First-principles data

r2SCAN+rVV10 gives (0001)-oriented wurtzite-type Al0.67Sc0.33N between Ru(0001) electrodes at zero bias (8 cation planes thick, ordered alloy with zigzag chains of the rarer cation, hcp Ru strained to fit the film, abrupt single-domain model, at the interface that the polarization points toward) (remark: not checked against measurements) a N_contacts/A for Al(film)–Ru(electrode) of 15.7 per nm², a length of the shortest contact between aluminum in the film and ruthenium in the electrode of 2.60 Å, an average Al(film)–Ru(electrode) contact distance of 2.87 Å, a N_contacts/A for Sc(film)–Ru(electrode) of 14.5 per nm², a length of the shortest contact between scandium in the film and ruthenium in the electrode of 2.78 Å and an average Sc(film)–Ru(electrode) contact distance of 3.24 Å.